HSE06 run on Ga2Ba2KF11 (space group I4/mmm) finished: computed smallest direct band-gap energy E_g,dir = 8.67 eV, computed band gap including spin-orbit coupling = 8.66 eV
HSE06 run on sodium tetrachloroberyllate (Na2BeCl4) (space group Pnma) finished: computed smallest direct band-gap energy E_g,dir = 7.00 eV
HSE06 run on C4H12NBr (space group P4/nmm) finished: computed smallest direct band-gap energy E_g,dir = 6.16 eV
HSE06 run on FeCoBi2O6 (space group R3) finished: computed smallest direct band-gap energy E_g,dir = 3.04 eV, density = 8.92 g/cm³, E_hull (compound itself excluded from the hull) = 86 meV/atom
HSE06 run on Ba3Si6O9N4 (space group P3) finished: computed smallest direct band-gap energy E_g,dir = 6.33 eV
HSE06 run on CdGeN2 (space group Pna21) finished: computed smallest direct band-gap energy E_g,dir = 2.31 eV, computed band gap including spin-orbit coupling = 2.31 eV
HSE06 run on Mn2SrSb2 (space group I4/mmm) finished: computed smallest direct band-gap energy E_g,dir = 1.23 eV
HSE06 run on Li2PdCl4 (space group Cmce) finished: computed smallest direct band-gap energy E_g,dir = 2.69 eV, computed band gap including spin-orbit coupling = 2.64 eV
HSE06 run on CaSi6N8 (space group Imm2) finished: computed smallest direct band-gap energy E_g,dir = 4.84 eV
HSE06 run on KBiW2O8 (space group C2/c) finished: computed smallest direct band-gap energy E_g,dir = 3.95 eV
HSE06 run on silver diphosphide (AgP2) (space group P21/c) finished: computed smallest direct band-gap energy E_g,dir = 1.36 eV, computed band gap including spin-orbit coupling = 1.23 eV
HSE06+D3 run on defect chalcopyrite CdGa2Te4 (space group I-4) finished: computed smallest direct band-gap energy E_g,dir = 2.14 eV, computed band gap including spin-orbit coupling = 1.53 eV, density = 5.93 g/cm³, E_hull (compound itself excluded from the hull) = -15 meV/atom; vs experimental value: density = 5.77 g/cm³ (defect chalcopyrite)
HSE06 run on NaUO3 (space group Pnma) finished: computed smallest direct band-gap energy E_g,dir = 3.77 eV
HSE06 run on WMg2O5 (space group Cmcm) finished: computed smallest direct band-gap energy E_g,dir = 4.29 eV
HSE06 run on copper tantalum telluride (Cu3TaTe4) (space group P-43m) finished: computed smallest direct band-gap energy E_g,dir = 2.25 eV, computed band gap including spin-orbit coupling = 1.60 eV
HSE06 run on ordered Hf0.5Zr0.5O2 (space group P21/c) finished: computed smallest direct band-gap energy E_g,dir = 5.37 eV
HSE06 run on zinc selenate (ZnSeO4) (space group F-43m) finished: computed smallest direct band-gap energy E_g,dir = 4.86 eV
r²SCAN run on WMgN2 (space group P63/mmc) finished: computed smallest direct band-gap energy E_g,dir = 1.88 eV
HSE06 run on TiMgN2 (space group I41/amd) finished: computed smallest direct band-gap energy E_g,dir = 0.75 eV
HSE06 run on lithium tungstate-IV (space group C2/c) finished: computed smallest direct band-gap energy E_g,dir = 5.37 eV, computed band gap including spin-orbit coupling = 5.23 eV; vs experimental value: Li2WO4 (R-3): optical gap = 4.1 eV (direct-transition Tauc fit, Kubelka-Munk Tauc plot)
HSE06 run on AlSiO4H (space group P21/c) finished: computed smallest direct band-gap energy E_g,dir = 8.09 eV
HSE06 run on α-lithium aluminum hexahydride finished: computed smallest direct band-gap energy E_g,dir = 4.91 eV
HSE06 run on Rb2AsCl5 (space group I4mm) finished: computed smallest direct band-gap energy E_g,dir = 4.35 eV
HSE06 run on Ga2Ru (space group Fddd) finished: computed smallest direct band-gap energy E_g,dir = 1.50 eV, computed band gap including spin-orbit coupling = 0.58 eV; vs experimental value: band gap = 0.42 eV (thermal gap)
HSE06 run on ZnSr3As2O9 (space group P-3m1) finished: computed smallest direct band-gap energy E_g,dir = 1.27 eV
HSE06+D3 run on ordered Mg0.8Zn0.2Se (space group R3m) finished: computed smallest direct band-gap energy E_g,dir = 3.16 eV, density = 3.76 g/cm³, E_hull (compound itself excluded from the hull) = 82 meV/atom
HSE06 run on Br3Cl (space group Amm2) finished: computed smallest direct band-gap energy E_g,dir = 2.73 eV
r²SCAN run on MgSr2TeO6 (space group C2/m) finished: computed smallest direct band-gap energy E_g,dir = 3.53 eV
HSE06 run on ZnSnF6 (space group R-3) finished: computed smallest direct band-gap energy E_g,dir = 6.36 eV
HSE06 run on LiSrP3O9 (space group P-1) finished: computed smallest direct band-gap energy E_g,dir = 7.74 eV
HSE06 run on Ga2SeS (space group P-3m1) finished: computed smallest direct band-gap energy E_g,dir = 2.27 eV
HSE06 run on Cu2InAlSe2S2 (space group P1) finished: computed smallest direct band-gap energy E_g,dir = 1.73 eV